First-principles data

| formula | case | theory | remark | result |
|---|---|---|---|---|
| unpassivated GaN(101̄0) surface | etch step *GaCl + Cl2(g) → *GaCl-Cl + Cl (on 1 N), where Cl is shared with Ga (Cl2 splitting its Cl-Cl bond; once the site has reacted with 1 Cl2), in-plane supercell area: 0.99 nm2 | HSE06-D3(BJ)//r2SCAN+rVV10 | not checked against measurements; other bonds change too; the product is barely a minimum; the product isn't quite the equation's | ΔE from the separated reactants to the product -2.39 eV |
| dissociation of adsorbed Si₃H₈ into adsorbed SiH₃SiH₂ and SiH₃ on Si-terminated Mo₃Si(110) with 14.8 preadsorbed F atoms per nm² | periodic surface cell of 1.35 square nanometres | optB88-vdW//rev-vdW-DF2 | not checked against measurements; the surface itself rearranges; the layer rearranges into a lower form than its reference; it may split as it lands; the layer rearranges into a higher form than its reference, and a lower one may exist; the layer has a lower arrangement that the search missed; may include a further rebuilding of the surface | energy of reaction with all species adsorbed separately 0.12 eV |
| bare anatase TiO₂(001) | etch step ClF3(g) → ClF (near the surface, with no covalent bond to it) + 2 F (each on 1 Ti), with the surface's O-O formed, and Ti-O parted (ClF3 breaking its Cl-F bond), in-plane supercell area: 1.28 nm2 | rev-vdW-DF2//r2SCAN+rVV10 | not checked against measurements; other bonds change too; the surface is metastable, as it has a lower form | ΔE from the separated reactants to the product -2.82 eV |
| reaction AlH2(N(CH3)3)* → AlH(N(CH3)3)* + H* on Al/Cu-terminated η2-CuAl(001) (axes b < c < a) | - | r2SCAN+rVV10//rev-vdW-DF2 | this method puts whole depositions too far uphill | energy of reaction with all species adsorbed separately 0.28 eV |